At the DFT (PBEsol) level, CsKC₂N₁₀O₄ (P1, No. 1) shows an alloy formation enthalpy from the Cc parent compounds KCN₅O₂ and CsCN₅O₂ of 2.376 meV atom⁻¹.